Simulation summary

Sr₂BaI₆ in C2/m, monoclinic by r²SCAN+rVV10 shifted to the HSE06 gap → n_∞ 1.87, optical dielectric constant 3.49, index of refraction at 589 nm 1.92, Δn(λ → ∞) 0.024, Δn(589 nm) 0.025, V_d 24